WZrC₂ (P6̄m2, hexagonal), under uniaxial strain of -1.2% in the [11̄00] direction
functional: GGA-PBEsol
lattice parameter a: 3.014 angstrom
length of lattice vector c: 5.792 angstrom
mass density: 10.82 g/cc
average nearest-neighbour interatomic distance: 2.222 angstrom
shortest Zr nearest-neighbour distance: 2.356 angstrom
maximum first-shell bond length around zirconium: 2.356 angstrom

GaCa₃ (Fm3̄m, cubic), at a pressure of 6 GPa
functional: r2SCAN meta-GGA
computed band gap: 0.00 eV